Simulation summary

Task: estimate the SevenNet-0 (machine-learned potential) result for Y2CoSn8 in P4/mmm.
Answer: lowest zone-center optical phonon frequency (negative if imaginary) 19.94 cm-1